DFT results

| Formula | Symmetry | measured | Theory | Bulk modulus B_0 [GPa] |
|---|---|---|---|---|
| tetragonal Ag6TaNbS8 | P-4m2, no. 115 | - | GGA-PBEsol | 29 |
| CaRuPdIn | F-43m | - | PET-OMat-S (machine-learned potential) | 96 |
| Nb4AuSiC2 | P-6m2 | - | PET-MAD-S 1.6 (machine-learned potential) | 193 |
| Ti2N2O | Cmc21 | - | PET-OMAD-S (machine-learned potential) | 101 |
| tetragonal LiCu2SbS4 | I-42m, no. 121 | - | GGA-PBEsol | 59 |
| cubic Cu7Ga | Fm-3m, no. 225 | - | GGA-PBEsol | 160 |
| orthorhombic Ca2PdSi | Amm2, no. 38 | - | GGA-PBEsol | 48 |
| tetragonal AlN | P4_2/mnm, no. 136 | AlN (wurtzite, P63mc): bulk modulus = 210 GPa (300 K) | GGA-PBEsol | 190 |
| cubic CuAu3In8 | Pm-3m, no. 221 | - | GGA-PBEsol | 72 |
| monoclinic Mg2Zn3SSe4 | Cm, no. 8 | - | MACE-MPA-0 (machine-learned potential) | 53 |
| cubic TaNbMo2 | F-43m, no. 216 | - | GGA-PBEsol | 240 |
| Mg2ZrTaN4 | P2/m | - | GGA-PBEsol | 208 |
| SrCa2Ga | P4/mmm | - | PET-OMat-S (machine-learned potential) | 22 |
| tetragonal Sr2CaAl | P4/mmm, no. 123 | - | MACE-MPA-0 (machine-learned potential) | 22 |
| Li2BaO2 | P-3m1 | - | MACE-MPA-0 (machine-learned potential) | 63 |
| monoclinic Cu2In2TeS3 | C2, no. 5 | - | GGA-PBEsol | 68 |
| cubic MgTiAuZn | F-43m, no. 216 | - | GGA-PBEsol | 113 |
| cubic AgAu3In8 | Pm-3m, no. 221 | - | PET-OMAD-S (machine-learned potential) | 64 |
| tetragonal BeAgVO4 | I-4, no. 82 | - | SevenNet-l3i5 (machine-learned potential) | 62 |
| tetragonal RbNaMg2P2 | P4mm, no. 99 | - | GGA-PBEsol | 25 |
| rhombohedral CdAl4As4S | R3m, no. 160 | - | r²SCAN | 73 |
| tetragonal ZrZnIn2 | P4/mmm, no. 123 | - | HSE | 92 |
| rhombohedral InGaAl3As5 | R3m, no. 160 | - | PET-MAD-S 1.6 (machine-learned potential) | 64 |
| monoclinic MoTlOCl4 | C2, no. 5 | - | rVV10 | 21 |